DFT results

Compound & Symmetry & Functional & Result \\
\hline
K2BiTi2NbO9 & Pmm2 & r2SCAN & shear modulus 59 GPa; Young's modulus 146 GPa \\
N4Sc4Zr & I4/m & r2SCAN & volume 12.9 Å³/atom \\
AsSiV2 & P-6m2 & r2SCAN & largest atomic moment 1.18 μB; magnetisation 0.00 T; size of the spin polarisation at Fermi level 0.00 %; lead of parallel spins over the best other order -5 meV per magnetic atom \\
AlNa2O5Ta & Cc & r2SCAN & bulk modulus 118 GPa \\